Calculated properties

Calculations on Mo3Al2C(110) on TiAl3(001) with r2SCAN+rVV10 yield a work per unit area to separate the interface into two free surfaces of 3.62 J m⁻², a shortest interatomic distance across the interface of 2.48 Å and a ΔΦ (Mo3Al2C relative to TiAl3) of -0.0202 eV.
Calculations on cubic C(100) on tetragonal BaTiO3(100) with r2SCAN+rVV10 yield a work per unit area to separate the interface into two free surfaces of 2.94 J m⁻² and a shortest interatomic distance across the interface of 1.43 Å.